Compound	Space group	Method	Formation energy from the elements [eV per atom]	measured
KBiNiBr6	P312	r2SCAN+U+rVV10	-1.0	-
BaScMgSn2	I-4m2	r2SCAN meta-GGA	-0.7	-
Y2Ga6Al intermetallic	#164	r2SCAN meta-GGA	-0.5	-
In2Ti4CN	#164	r2SCAN meta-GGA	-1.0	-
FeClF6	#4	r2SCAN+U+rVV10	-1.6	-
Zr3Cu2AuAl3 intermetallic	#189	r2SCAN meta-GGA	-0.5	-
CdBF4Br	#12	r2SCAN+rVV10	-2.5	-
LaIrSi3 (lanthanum iridium silicide)	#107	r2SCAN meta-GGA	-0.9	-
Zr2Pt2Cu2InAl	P-4m2	r2SCAN meta-GGA	-0.7	-
Ra2FeHP4O14	#1	r2SCAN+U	-2.6	-
Hf3ZnO (hafnium zinc oxide)	#63	r2SCAN meta-GGA	-1.2	-
Pd5SnTe (palladium tin telluride)	#123	r2SCAN meta-GGA	-0.4	-
Cs2Cu2CrTe4 (cesium copper chromium telluride)	#12	r2SCAN+rVV10	-0.6	-
MnPdPtIn	I-4m2	r2SCAN meta-GGA	-0.6	-
Li5Sn2 intermetallic	#166	r2SCAN meta-GGA	-0.4	formation enthalpy = -0.417 eV/atom (δ)
TaNb2Ru5B2 (tantalum niobium ruthenium boride)	#127	r2SCAN meta-GGA	-0.6	-